Ga4 Rh4 Sr3 in I-43m
functional: r2SCAN
bulk modulus: 92 GPa

Y2NS in P63/mmc
functional: r2SCAN
E_form: -2.08 eV atom⁻¹

B2 K2 Mo1 O6 in P-1
functional: HSE06
calculated electronic band gap: 1.73 eV

Li1 Mg1 Sn2 Sr1 in I-4m2
functional: r2SCAN
bare intraband plasma frequency ħω_p: 3.81 eV
minimum principal-axis bare plasma energy ħω_p,min: 3.20 eV
position of the lowest plasmon resonance: 11.83 eV
percentage of solar radiation absorbed by an opaque slab: 53 %
T_vis of a 10 nm film: 27 %
bandwidth of hyperbolic dispersion: 0.25 eV

Br2 Cu3 O4 Ra2 in I4/mmm
functional: r2SCAN+U
Vzz at the Br nucleus: 5.71 ×10²¹ V/m²
asymmetry parameter of the electric field gradient at Br: 0.00
Br quadrupolar coupling constant CQ (absolute value): 42.6 MHz
highest-frequency Br NQR line: 21.3 MHz

Ce1 Cl5 Cs1 in C2/c
functional: r2SCAN+rVV10
E_form: -2.33 eV atom⁻¹

As5 Ge1 Y6 in C2/m
functional: r2SCAN
Im ε_inter at ħω = 0.5 eV: 26
Im ε_inter at ħω = 0.75 eV: 19
Im ε_inter at ħω = 1 eV: 12
Im ε_inter at ħω = 1.25 eV: 11
Im ε_inter at ħω = 1.5 eV: 10
Im ε_inter at ħω = 2 eV: 7.9

Br8 K1 Pb2 Pu1 in P2/m
functional: r2SCAN+rVV10
E_above_hull: 66 meV atom⁻¹
atomization energy per atom: 3.35 eV atom⁻¹
volumetric mass density: 5.07 g/cm³
SOC-corrected formation energy: -1.397 eV atom⁻¹

Ca4 In2 Sn5 in P2/m
functional: r2SCAN
volume per atom: 27.2 Å3/atom

Ge1 Te4 U1 in Cmc2_1
functional: HSE06
calculated electronic band gap: 1.28 eV

Na3CmF8 in I4/mmm
functional: r2SCAN
Cm local moment mCm: 5.20 μ_B
local magnetic moment on F: -0.08 μ_B

Co1 Ge4 Ir2 in C2/m
functional: r2SCAN
real relative permittivity (n² − k²) at 633 nm: 8.5
imaginary permittivity ε″ at 633 nm: 16

In3 Pt2 Sn1 Sr2 in Cm
functional: r2SCAN
Im ε_inter at ħω = 0.5 eV: 60
Im ε_inter at ħω = 0.75 eV: 39
Im ε_inter at ħω = 1 eV: 27
Im ε_inter at ħω = 1.25 eV: 20
Im ε_inter at ħω = 1.5 eV: 22
Im ε_inter at ħω = 2 eV: 15

Ag2 Se4 Te1 in Pbam
functional: r2SCAN+rVV10
electronic density of states at the Fermi level N(EF): 0.50 per eV per atom

Nb1 Pt2 Se3 in P2_1/m
functional: r2SCAN+rVV10
n(Pt 5d) per atom summed over filled states: 8.8
mean energy of the filled platinum 5d states measured from the Fermi level: -3.56 eV
n(Nb 4d) per atom summed over filled states: 4.1
mean energy of the filled niobium 4d states measured from the Fermi level: -3.23 eV
n(Se 4p) per atom summed over filled states: 4.3
mean energy of the filled selenium 4p states measured from the Fermi level: -3.69 eV

gamma-PdCl2 in P2_1/c
functional: r2SCAN+rVV10
average Pd Bader charge: 0.71 e
average Cl Bader charge: -0.35 e

Ge3 Pt4 Sc1 Sr2 in P-4m2
functional: r2SCAN
calculated electronic band gap: 0.00 eV

Ti2TaGe2 in P4/mbm
functional: r2SCAN
bulk modulus: 163 GPa

Mo2Pd3 in I4/mmm
functional: r2SCAN
CIE 1976 lightness: 84
color coordinate a*: 0.00
b* value: 5
chroma C*: 5

P7 Ru12 Sc2 in P-6
functional: r2SCAN
remark: metallic, and in good metals electrons carry most of the heat
electronic thermal conductivity LσT at 300 K (Wiedemann–Franz): 7.3 W m⁻¹ K⁻¹
Pugh ratio (K/G): 2.36
vl: 6.63 km/s
sound velocity vT (shear mode): 3.45 km/s
Debye sound velocity vD: 3.86 km/s
Debye temperature: 479 K
glass limit of κ_lat: 1.3 W m⁻¹ K⁻¹

Br4 Cs1 K2 Li1 in Cmcm
functional: r2SCAN+rVV10
n(Cs 5p) per atom summed over filled states: 6.0
DOS-weighted average of E − E_VBM over occupied Cs 5p states: -6.55 eV
n(K 3p) per atom summed over filled states: 6.0
DOS-weighted average of E − E_VBM over occupied K 3p states: -11.41 eV
n(Br 4p) per atom summed over filled states: 5.8
DOS-weighted average of E − E_VBM over occupied Br 4p states: -0.71 eV

SrMgHgF6 in P-31c
functional: r2SCAN
NN Mg–F separation: 1.99 Å
NN Hg–F separation: 2.30 Å
NN Sr–F separation: 2.44 Å

orthorhombic Rb2MoO4 in Pnma
functional: r2SCAN
mh* (∥ b): 6.2 m_e
m*h,a: 12 m_e
hole mass parallel to the c-axis: 21 m_e

As1 Cs4 H5 O16 Se3 in P2_1
functional: r2SCAN
mean Cs Bader volume: 36.7 Å^3
mean H Bader volume: 1.4 Å^3
mean As Bader volume: 8.3 Å^3
mean Se Bader volume: 8.9 Å^3
mean O Bader volume: 18.7 Å^3

Ca3Cu2Ga4 in C2/m
functional: r2SCAN
ωp: 3.88 eV
RMS Fermi velocity: 5.33 ×10⁵ m/s
ρ·λ: 19.1 ×10⁻¹⁶ Ω m²
smallest intraband plasma frequency: 2.82 eV
maximum plasma frequency: 4.54 eV
ρλ product along the best axis: 13.8 ×10⁻¹⁶ Ω m²

Co6 Mn6 Y1 in Immm
functional: r2SCAN
E_form: -0.08 eV atom⁻¹

Co3 Fe1 in P4/nmm
functional: r2SCAN
real relative permittivity (n² − k²) at 633 nm: -3.0
imaginary permittivity ε″ at 633 nm: 14

O6 Sr2 Tc1 Y1 in P2_1/c
functional: r2SCAN
magnetic moment per atom: 0.20 μB/atom

Ce2 Na3 Np1 Se6 in C2/m
functional: r2SCAN+rVV10
absolute local spin moment on Ce including SOC: 1.02 μ_B
absolute local spin moment on Np including SOC: 3.56 μ_B
total spin moment (SOC included): 5.85 μB per formula unit

Ca1 Ga2 Ni1 Ru1 in I-4m2
functional: r2SCAN
bulk modulus: 92 GPa

B1 F5 Fe1 in C2/c
functional: r2SCAN+U
asymptotic Curie temperature: -73 K

Ce1 Cr1 F8 Na2 in P-1
functional: r2SCAN+U
E_above_hull: 110 meV atom⁻¹
volumetric mass density: 3.93 g/cm³